DFT results

Within DFT (r2SCAN), SrY2PdO5 (P4/mbm) is found to have a modulus of rigidity (G) of 51.8 GPa, a Young's modulus of 139 GPa, a Poisson ratio (ν) of 0.34, a mass per unit volume of 6.21 g/cm³, a B of 143 GPa and a universal anisotropic index of 1.4.